Simulation summary

Ga2AlMoSc2 (C2/m, #12) by SCAN (remark: doubtful: it includes the strain energy of another functional's geometry) => energy of mixing from Sc2MoAl3 and Sc2MoGa3 in the R-3m structure -16.07 meV/atom